Computed values

Compound, System, Functional, Remark, Energy of the transition state relative to the gas-phase reactant [eV]
"Ir(acac)(CO)2(a) → Ir(CO)2(a) + acac(a) on Zn-covered Ir(111), 15.5 Zn per nm²", "1.61 nm² cell, acac: acetylacetonate", RPBE//rev-vdW-DF2, DFT didn't follow the whole path, 2.05
*Mo(CH2CHCH2)4 → *Mo(CH2CHCH2)3(CH2CHCH) + *H on Mo(110) predosed with hydrogen to 11.4 atoms nm⁻², 1.75 nm² surface supercell, RPBE//rev-vdW-DF2, any barrier to entering the layer is left out, 1.13